DFT results

Compound	Space group	System	Functional	Remark	Result
Ag$_{2}$HgSnTeS$_{3}$	Cm, No. 8	(001)-oriented surface	r²SCAN+rVV10	may be polar	specific surface energy 0.83 J/m^2
GdZn$_{7}$Ni$_{11}$AlO$_{32}$	Cm, No. 8	-	r²SCAN+U	-	compression modulus 168 GPa